DFT results

- N2H4 adsorbed on Ru(10-15) precovered with 1.8 (Cp) per nm², 1.69 nm² cell: r2SCAN+rVV10//rev-vdW-DF2 (remark: the same calculation in rev-vdW-DF2 missed its lab check on clean surfaces; the clean surface's cell may differ in width) adsorption energy difference from the bare surface (positive if weaker) 0.32 eV
- (111)-oriented bixbyite In₂O₃ with a hydroxylated surface (bridging OH: 3.4 nm⁻²), band of the antisymmetric Hf-Cl stretch of Cl bonded to Hf (mixed with the antisymmetric In-O stretch of O bonded to Hf and three In; the higher in wavenumber of 2 such; one mode per cell) at the reacting site after the step O-H* + HfCl4 → O-HfCl3* + HCl, 1.8 nm² per periodic cell: DFT (PBEsol) (remark: such values missed their lab check in r2SCAN+rVV10; the product may have lower forms; less sure, as it couples to atoms that were held) harmonic frequency ω 372 cm⁻¹
- monoclinic ZrO₂(1̄11), initially bare, with O replaced by 2 Cl at 3.0 per nm², recoil ejection of ZrCl from the surface, kick along the outward surface normal applied to ZrCl as a unit, bridging ligands included, 4 Zr-O, 1 Zr-Cl and 1 Cl-Zr surface bonds, Zr 2.35 Å beneath the topmost atom, 1.33 nm² supercell, T = 0 K: RPBE on r2SCAN geometries (remark: not checked against measurements) energy cost of removing a neutral ZrCl group with both fragment and surface held rigid 16.66 eV
- amorphous In-Ga-Zn oxide (In:Ga:Zn = 2:3:1), O atom (neighbours Ga at 1.82 Å (which has 4 O), Ga at 1.82 Å (4 O), Zn at 2.15 Å (5 O); 2.85 Å from the defect) at interstitial H (charge -1; as H on metal; nearest metals In at 1.8 Å, In at 2.1 Å, Ga at 2.7 Å, Ga at 2.8 Å and In at 3.2 Å): r2SCAN ΔSCF (remark: not checked against measurements; a learned potential made the glass; the structure isn't a minimum in HSE06; usually not the lowest form at this charge; includes a lasting rearrangement of the glass; without the cell's charged background, about 0.2 eV higher per unit of positive charge) O 1s XPS binding energy shift vs. the mean over O atoms in the defect-free film 0.11 eV